First-principles data

* Mg$_5$Sb (#65): MACE-MPA-0 (machine-learned potential) (remark: without LO-TO splitting) highest phonon wavenumber at q = 0 (without LO–TO splitting) 205 1/cm
* Nb3C2 (P4/mbm): LAK formation energy -0.2 eV/atom